[HSE06] AsGa4PSb2 in I-4: calculated band gap = 1.30 eV